DFT results

compound	symmetry	case	method	remark	result
Bi2SeO6	Cmce, no. 64	keeping the Bi2TeO6 lattice	HSE	-	theoretical smallest direct gap 1.922 eV; median energy of the optical transitions 7.480 eV
Ge4SnS3Te2	R3m, no. 160	-	r2SCAN+rVV10	-	hole mass (harmonic mean over directions) 0.268 m_e
LaMgPS	R-3m, no. 166	-	GGA-PBEsol	without LO-TO splitting	highest zone-center phonon 324 cm-1
MgZnTe2	Pmn21, no. 31	uniaxial [100] strain of +3%	AM05	-	theoretical smallest direct gap 1.570 eV